[transition-state theory on optB88-vdW//r2SCAN+rVV10] bare Mo(110), reaction Mo(CO)6 → Mo(CO)5* + CO* at a full inhibitor layer of HCOOH (bound by HCOOH → CHO2* + ½ H2; 7.2 per nm²), less one molecule per cell,, 1.54 nm² cell, gas at 10 Pa (remark: not checked against measurements; from a constrained structure, not a true saddle; the inhibitors move aside, over an unknown barrier; the top may be a constrained point on the way into the layer; with estimated vibrations): log10 of the net rate per site in s⁻¹, ignoring competing reactions (150 °C) = -15.3, log10 of the net rate per site in s⁻¹, ignoring competing reactions (250 °C) = -13.1, log10 of the net rate per site in s⁻¹, ignoring competing reactions (350 °C) = -11.6
[r2SCAN+rVV10] rutile SnO2(110) terminated by 4.7 terminal and 4.7 bridging OH groups per nm², reaction O-[C3H9Si]* + MoCl5 → O-MoCl4* + [C3H9Si]Cl at a full inhibitor layer of (dimethylamino)trimethylsilane (bound by SiMe3(NMe2) + H* → SiC3H9* + C2H7N; 2.3 per nm²), less one molecule per cell,, 1.29 nm² of surface per supercell (remark: not checked against measurements; a higher saddle may lie on the way; an unconfirmed saddle; sensitive to the slab's thickness): transition-state energy (relative to the separated reactants) = 2.35 eV, activation barrier (from the adsorbed state) = 3.78 eV
[transition-state theory on r2SCAN+rVV10] disordered RuO2 adlayer on Ru(0001) with surface OH coverage of 3.8 per nm² (model of native RuOx on Ru), reaction O-H* + Hf(NMe2)4 → O-Hf(NMe2)3* + HNMe2 (Hf(NMe2)4 = tetrakis(dimethylamido)hafnium) at a full inhibitor layer of bis(dimethylamino)dimethylsilane (bound by SiMe2(NMe2)2 + H* → SiC4H12N* + C2H7N; 1.9 per nm²), surface cell area 1.57 nm², p = 10 Pa (remark: not checked against measurements; from a constrained structure, not a true saddle; one patch of a glass that a learned potential made; the top may be a constrained point on the way into the layer; with estimated vibrations): Arrhenius activation energy of the reaction from the adsorbed state (250 °C) = 0.76 eV, log10 of the prefactor of the reaction from the adsorbed state in s⁻¹ (250 °C) = 13.1, log10 of the rate constant of the reaction from the adsorbed state in s⁻¹ (250 °C) = 5.8, log10 of the reverse rate constant in s⁻¹ (250 °C) = 3.0, log10 of the reaction probability per collision (250 °C) = -6.5
[transition-state theory on HSE06-D3(BJ)//r2SCAN+rVV10] Si(100)-(2×1), with one OH and one H on each dimer, and every OH on the same side of the row, reaction Si-H* + MoCl5 → Si-Cl* + MoHCl4 at a full inhibitor layer of (dimethylamino)trimethylsilane (bound by SiMe3(NMe2) + H* → SiC3H9* + C2H7N; 3.4 per nm²), less one molecule per cell,, 1.18 nm² cell, gas at 10 Pa (remark: not checked against measurements; an electron may have moved between the precursor and the surface; an unconfirmed saddle; its electronic state is in doubt; with estimated vibrations): log10 of the net rate per site in s⁻¹, ignoring competing reactions (250 °C) = -3.9, log10 of the net rate per site in s⁻¹, ignoring competing reactions (400 °C) = -3.1, log10 of the net rate per site in s⁻¹, ignoring competing reactions (550 °C) = -2.5
[transition-state theory on r2SCAN+rVV10] amorphous HfO2 with 6.7 OH per nm², reaction [C2H2N3]* + HfCp(NMe2)3 → NMe2* + [C2H2N3]Hf(C5H5)(NMe2)2* (HfCp(NMe2)3 = (cyclopentadienyl)tris(dimethylamido)hafnium) at a full inhibitor layer of 1,2,4-triazole (bound by triazole + OH* → C2H2N3* + H2O; 4.2 per nm²), 1.19 nm² cell, gas at 10 Pa (remark: not checked against measurements; an unconfirmed saddle; one patch of a glass that a learned potential made; with estimated vibrations): Arrhenius activation energy of the reaction from the adsorbed state (250 °C) = 2.02 eV, log10 of the prefactor of the reaction from the adsorbed state in s⁻¹ (250 °C) = 13.1, log10 of the rate constant of the reaction from the adsorbed state in s⁻¹ (250 °C) = -6.3, log10 of the reverse rate constant in s⁻¹ (250 °C) = -1.8, log10 of the forward rate per site in s⁻¹, ignoring the reverse reaction (250 °C) = -17.4
[optB88-vdW//r2SCAN+rVV10] clean TiN(100), reaction Mn(EtCp)2 → Mn(EtCp)* + EtCp* (Mn(EtCp)2 = bis(ethylcyclopentadienyl)manganese), 1.16 nm² of surface per supercell (remark: not checked against measurements; a structure isn't fully relaxed; the gas's spin state is unsure): reaction energy (from the separated reactants to the adsorbed products) = -3.40 eV
[transition-state theory on rev-vdW-DF2//r2SCAN+rVV10] clean ruthenium (10-10) surface, reaction Hf(NMe2)4 → C8H23HfN4* + H* (by C-H scission; Hf(NMe2)4 = tetrakis(dimethylamido)hafnium) at a full inhibitor layer of (dimethylamino)trimethylsilane (bound by SiMe3(NMe2) → SiC5H14N* + ½ H2; 2.2 per nm²), less one molecule per cell,, surface cell area 0.92 nm², p = 10 Pa (remark: not checked against measurements; assumes that the H is carried off; crowded by its periodic images; its electronic state is in doubt; r2SCAN+rVV10's magnetism here may be an artefact; with estimated vibrations): log10 of the net rate per site in s⁻¹, ignoring competing reactions (150 °C) = 1.6, log10 of the net rate per site in s⁻¹, ignoring competing reactions (250 °C) = -0.1, log10 of the net rate per site in s⁻¹, ignoring competing reactions (350 °C) = -1.1
[transition-state theory on optB88-vdW//r2SCAN+rVV10] amorphous SiO2 with 4.1 OH per nm², tris(methylcyclopentadienyl)yttrium adsorbed, 1.45 nm² cell (remark: not checked against measurements; one patch of a glass that a learned potential made; the slab has a lower form): Arrhenius activation energy of molecular desorption (250 °C) = 1.61 eV, log10 of the rate constant of molecular desorption in s⁻¹ (150 °C) = 0.2, log10 of the rate constant of molecular desorption in s⁻¹ (250 °C) = 3.9, log10 of the rate constant of molecular desorption in s⁻¹ (350 °C) = 6.4, log10 of the rate constant of molecular desorption in s⁻¹ (450 °C) = 8.2